Calculated properties

Ba<sub>3</sub>Sc<sub>4</sub>O<sub>9</sub> (space group R-3)
functional: r2SCAN with spin-orbit coupling, ΔSCF scaled to measurement
energy of Pb²⁺'s A band in absorption: 4.53 eV